Calculated properties

| Compound | Symmetry | Case | Method | Remark | Result | observed |
|---|---|---|---|---|---|---|
| α-quartz GeO2 | P3221 | - | HSE06@PBE | - | calculated largest energy gap near the Fermi level 5.276 eV; calculated energy separation between the highest filled and lowest empty states 5.276 eV | band gap 6.6 eV (hexagonal, quartz type) |
| ZrGa2-type TiAl2(100) | - | thickness t = 5.9 Å | DFT-r2SCAN | - | E_vac − EF 4.22 eV | - |
| scheelite-type ZrSiO4(001) | - | thickness t = 10.6 Å | HSE06@PBE | - | E_vac − E_CBM 2.58 eV | - |
| ordered Hf0.5Zr0.5O2(001) | P2_1 | thickness t = 10.5 Å | DFT-PBEsol | - | calculated direct band gap 2.336 eV | - |
| InAlAsSb | R3m | (11-20) surface, 4.3 Å film | MACE-MPA-0 (machine-learned potential) | - | surface energy σ 0.34 J/m2 | - |
| ordered Zr0.75Ti0.25O2 | I-42m | neutral missing oxygen atom (v_O) (4-fold site), cell size N_atoms = 24 | optB88-vdW | - | calculated largest energy gap near the Fermi level 2.497 eV; calculated energy separation between the highest filled and lowest empty states 0.627 eV | - |
| C40 NbSi2 | P6222 | (0001) surface, 8.8 Å film | DFT-PBEsol | - | average nearest-neighbor distance 2.565 Å; geometric slab thickness excluding atomic radii 6.606 Å; minimum distance between any two atoms 2.541 Å | - |
| α-Ti(0001) | P6_3/mmc | thickness t = 18.6 Å | PET-OMat-S (machine-learned potential) | - | surface energy σ 1.72 J/m2 | Ti (P63/mmc): mean surface energy 1.7 J/m² |
| GeSi3O8 | Immm | neutral Si vacancy (site 1 of 2), 36-atom cell | DFT-PBE | - | average outward breathing displacement of the defect's nearest neighbours 0.131 Å; maximum change in position of a host atom 0.135 Å | - |
| theta-Al2O3 | - | neutral missing aluminum atom (v_Al) (6-fold site), cell size N_atoms = 30 | DFT-PBEsol | - | calculated largest energy gap near the Fermi level 4.675 eV; calculated energy separation between the highest filled and lowest empty states 0.000 eV | undoped Al2O3 (θ, C2/m): band gap 7.4 eV |
| sodium zinc antimonide NaZnSb | P4/nmm | gold replacing zinc (Au_Zn), site fraction 1/8 | DFT (LDA) | doubtful: it includes the strain energy of another functional's geometry | substitutional energy -0.23 eV | - |
| L12 AuCu3(111) | - | thickness t = 8.6 Å | MACE-MPA-0 (machine-learned potential) | - | surface energy σ 0.99 J/m2 | - |